Simulation summary

Within HSE06, In-site Cd (Cd_In) in monoclinic Au3Ag7In2 (space group P2/m, No. 10) (on 1 of 4 sublattice sites) is found to have an energy of substitution of 0.12 eV. O-site F (F_O) (site 2 of 2) in nine-layer rhombohedral BaRuO3 (on 1 of 18 sublattice sites) was studied in SevenNet-l3i5 (machine-learned potential), where its energy of substitution equals -1.03 eV. Within HSE06, Cu-site Mn (Mn_Cu) in cubic IrRhCuSi (space group F-43m, No. 216) (on 1 of 8 sublattice sites) is found to have an energy of substitution of -0.80 eV. the (100) orthorhombic CsTlCu2Cl4 surface (space group I222, No. 23) (film thickness 11.1 Å) was studied in r²SCAN, where its calculated Eg equals 2.96 eV. A neutral Si vacancy (site 4 of 8) in Zr3Ti4NiSi8 (space group Pm) (32-atom cell, from the pure elements) was studied in LDA (remark: doubtful: it includes the strain energy of another functional's geometry), where its ΔEf equals 2.98 eV. rhombohedral Sr2PdZn (space group R3m, No. 160) was studied in PBEsol, where its cell volume per atom equals 32.1 Å³/atom. Within r²SCAN, Se-site P (P_Se) (site 3 of 7) in rhombohedral Mg2Cd4HgSe7 (space group R3m, No. 160) (on 1 of 28 sublattice sites) is found to have a length of lattice vector a of 4.292 Å, a cell length c of 73.80 Å, an average distance from the dopant site to its 4 nearest neighbors of 2.477 Å and a per-atom volume change ΔV/V0 of -0.647 %. Within mBEEF, neutral Nb on the Al site (Nb_Al) (next to 8 Al and 4 Mo) in tetragonal TiNbMo2Al12 (space group I4/mmm, No. 139) (pure-element reservoirs, 32-atom supercell) (remark: doubtful: it includes the strain energy of another functional's geometry) is found to have a ΔEf of 0.55 eV.